* Li₃Lu₃SeS₅ (Cm): HSE06 K0 51 GPa
* Hf₂PdSi₂ (C2/m): PET-OMat-S (machine-learned potential) K0 160 GPa